DFT results

Formula, Space group, Case, Method, Remark, Result
Sc5HfN5, C2/m, at 6 GPa, DFT-r2SCAN, -, density of states within about 0.4 eV of the Fermi level 0.270 states/eV per atom
intermetallic CoRhNi₄Al₈, P2/m, -, DFT-PBEsol, -, density of states within about 0.4 eV of the Fermi level 0.265 states/eV per atom
intermetallic NbCrPt₁₄, P-1, -, r2SCAN+rVV10, -, density of states within about 0.4 eV of the Fermi level 0.988 states/eV per atom; spin polarisation near the Fermi level 16.49 %; largest spin moment on one atom 3.044 μB
Zr₄NiPt₃Ge₄ (zirconium nickel platinum germanide), Pm, uniaxial strain ∥ [010]: +1.5%, DFT-PBEsol, -, "density of states within about 0.4 eV of the Fermi level 0.350 states/eV per atom; energy relative to the unstrained cell 2.112 meV/atom; uniaxial stress, positive in tension 2.818 GPa"
TiV₃Si₂C₆, P3m1, constrained to the TiMo₃Si₂C₆ lattice, BEEF-vdW, "doubtful: the average over energy may be far from the value at the Fermi level itself, and can even change the other way", density of states within about 0.4 eV of the Fermi level 0.501 states/eV per atom
intermetallic IrCo₆Ni₅, Cmmm, uniaxial strain ∥ [001]: +1.5%, DFT-PBEsol, -, "density of states within about 0.4 eV of the Fermi level 1.215 states/eV per atom; spin polarisation near the Fermi level -49.43 %; largest spin moment on one atom 1.713 μB; energy relative to the unstrained cell 1.551 meV/atom; uniaxial stress, positive in tension 3.289 GPa"
Fe2Rh8Zn2SnPb3, I4/mmm, -0.8% uniaxial strain along [001], DFT-HSE06, "doubtful: the run may have ended in a false, metastable or unconverged electronic or spin state", density of states within about 0.4 eV of the Fermi level 0.316 states/eV per atom; spin polarisation near the Fermi level -34.45 %; largest spin moment on one atom 3.656 μB
YBa₂Ag₃O₆ (yttrium barium silver oxide), P4/mmm, at 4 GPa, DFT-r2SCAN, -, density of states within about 0.4 eV of the Fermi level 0.105 states/eV per atom
UAu2Sn, R-3m, -, DFT-PBEsol, -, density of states within about 0.4 eV of the Fermi level 1.722 states/eV per atom; largest spin moment on one atom 2.029 μB
intermetallic Fe₃CoPd₂Ni₆, P4mm, biaxially strained by +0.5% in the (110) plane, DFT-HSE06, -, density of states within about 0.4 eV of the Fermi level 0.275 states/eV per atom; spin polarisation near the Fermi level -24.37 %; largest spin moment on one atom 3.567 μB
intermetallic Ti₅TaRu₆, Cmmm, -, BEEF-vdW, -, density of states within about 0.4 eV of the Fermi level 0.529 states/eV per atom
Sr₆TaO₈ (strontium tantalum oxide), Fm-3m, biaxially strained by -1% in the (001) plane, revTPSS, -, density of states within about 0.4 eV of the Fermi level 0.304 states/eV per atom